First-principles data

1. HF adsorbate on bixbyite Y2O3(111) bearing 9.3 F per nm² from fluorination, molecular adsorption, coverage 0.52 nm⁻²: r²SCAN+rVV10 (remark: one of several forms of this termination; at best metastable, as a reacted form is lower in r2SCAN+rVV10) shortest interfacial F-Y bond, adsorbate F to substrate Y 2.40 angstrom, shortest H···F hydrogen-bond distance in F-H···F, adsorbate as donor 1.37 angstrom, largest Δr(F–H) upon adsorption 0.072 angstrom